DFT results

formula & space group & system & theory & cell volume per atom [Å3/atom] \\
\hline
Ti6PtPd & Pm-3 & - & PET-OMAD-S (machine-learned potential) & 15.5 \\
HfTi₃Si₂C₆ & P3m1 & +1.5% biaxial strain in the (0001) plane & PET-OMat-S (machine-learned potential) & 13.0 \\
Al₅N₂PAs₂ & R3m & at 8 GPa & DFT (PBEsol) & 15.7 \\
Bi₅SbWO₁₂ & P1 & +4.5% biaxial strain in the (010) plane & r2SCAN meta-GGA & 16.5 \\
ZnAg₃ & Pmmm & - & DFT (PBEsol) & 16.0 \\
Ru₃AgCu₂ & P4/mmm & - & HISS+SOC & 13.6 \\
Mg₂Au₃Sb & P3̄m1 & - & optPBE-vdW & 20.2 \\
ordered Ga₀.₅Al₀.₅P & R3m & +1.5% biaxial strain in the (0001) plane & PET-OMAD-S (machine-learned potential) & 20.7 \\